Calculated properties

- In4AlP3As2 (I-4m2, No. 119): HSE06 mean atomic volume 25.6 Å³ per atom
- TiCoAl4 (Amm2, No. 38), (010) surface, film 5.9 angstroms in thickness: r2SCAN electronic density of states near the Fermi level (within about 0.2 eV) 0.754 states/eV per atom
- Ir7Rh2 (P-31m): PET-MAD-S 1.6 (machine-learned potential) frequency of the lowest Γ-point optical mode (negative values denote imaginary frequencies) 81.66 cm⁻¹
- Zn2SnSe4 (P-42m, No. 111), V_Zn (q = 0) center, 28-atom supercell: LAK cell spin magnetic moment 2 μ_B, largest atomic spin magnetic moment 0.322 μ_B